{"formula": "LiPr4AgO8", "sg": "Cmmm, No. 65", "xc": "r2SCAN meta-GGA", "remark": "4f moments left out", "net spin moment [μB per atom]": 0.0}
{"formula": "Ti2MoTc2", "sg": "R-3m, No. 166", "xc": "r2SCAN meta-GGA", "E_f [eV atom⁻¹]": -0.4}
{"formula": "Mg3Pt3Au2B", "sg": "P-62m", "xc": "r2SCAN meta-GGA", "bulk modulus B0 [GPa]": 141}
{"formula": "Mg12O11", "sg": "P4/mmm", "xc": "r2SCAN meta-GGA", "E_f [eV atom⁻¹]": -2.8}